Calculated properties

With RPBE//r2SCAN+rVV10, we obtain for the reaction 1/2 I2(g) → I(surface) on initially clean Si(100)-p(2×2) with buckled dimers after adsorption of 3.4 I atoms per nm² (A = 1.18 nm² per surface cell) (remark: r2SCAN+rVV10 missed its lab check on metals) an average reaction energy from zero to this coverage of -1.52 eV and a mean reaction energy between 1.7 nm⁻² and this coverage of -1.49 eV.
Calculations on the reaction HCl(g) → HCl(surface, split or whole) on HCl-modified GaN(0001) (7.6 HCl adsorbed per nm², top Ga initially 75% OH-capped and 25% H₂O-capped) (A = 1.05 nm² per surface cell) with rev-vdW-DF2//r2SCAN+rVV10 (remark: not checked against measurements; a rebuilt layer, which a real surface needn't reach; the polar slab has an unscreened field; the starting surface has a lower form) yield an average reaction energy from zero to this coverage of -1.19 eV and a mean reaction energy between 5.7 nm⁻² and this coverage of -0.91 eV.
Calculations on the reaction 1/2 Br2(g) → Br(surface) on initially bare 4H-SiC(11-20), after adsorbing 3.7 Br per nm² (1.07 nm² cell) with HSE06//r2SCAN+rVV10 (remark: r2SCAN+rVV10 missed its lab check on metals) yield an average reaction energy from zero to this coverage of -1.64 eV and a mean reaction energy between 1.9 nm⁻² and this coverage of -1.59 eV.
Calculations on the reaction O(g) → O(surface) on O-covered Ag(111) at a coverage of 27.8 O atoms/nm², starting from the clean surface (A = 0.86 nm² per surface cell) with rev-vdW-DF2//r2SCAN+rVV10 (remark: r2SCAN+rVV10 missed its lab check; a rebuilt layer, which a real surface needn't reach; the slab may be too thin) yield an average reaction energy from zero to this coverage of -3.40 eV.
Calculations on the reaction H(g) → H(surface) on reconstructed clean β-Si₃N₄(0001) surface after adsorption of 12.0 H/nm² (A = 1.50 nm² per surface cell) with rev-vdW-DF2//r2SCAN+rVV10 (remark: not checked against measurements; a rebuilt layer, which a real surface needn't reach; its edge-sharing tetrahedra may be unusually reactive) yield an average reaction energy from zero to this coverage of -3.60 eV.